We ran LAK on r2SCAN geometries on an O atom (bonded to 2 In, 1 Ga and 1 Zn; 3.79 Å from the defect) at interstitial H (charge -1; as a hydroxyl; nearest metals In at 2.7 Å, In at 2.9 Å, Ga at 3.1 Å, Ga at 3.2 Å and In at 3.2 Å) in amorphous In-Ga-Zn oxide (In:Ga:Zn = 1:2:1) (remark: such values missed their lab check; a learned potential made the glass; metals trap two of the electrons, and in HSE06 such forms are almost never as stable as charge +1; includes a lasting rearrangement of the glass) and found that its nuclear quadrupole coupling constant C_Q of ¹⁷O is -0.70 MHz.

We ran DFT (r2SCAN) on an O atom (bonded to 3 In; 1.83 Å from the defect) at interstitial H (charge +1; as a hydroxyl; nearest metals In at 2.5 Å, In at 2.5 Å, In at 2.6 Å, In at 2.9 Å and Ga at 3.0 Å) in a-In-Ga-O (cation ratio In:Ga = 2:1) (remark: such values missed their lab check; a learned potential made the glass) and found that its nuclear quadrupole coupling constant C_Q of ¹⁷O is 4.67 MHz and its electric-field-gradient (EFG) asymmetry η is 0.20.